Simulation summary

[r²SCAN] hexagonal Ag-Au-Cd compound Ag3Au2Cd [P-62m, hexagonal], (0001) facet: surface energy σ = 0.9 J m⁻²
[r²SCAN] WNiOs [Ama2], (010) surface, no spin: surface energy σ = 2.9 J m⁻²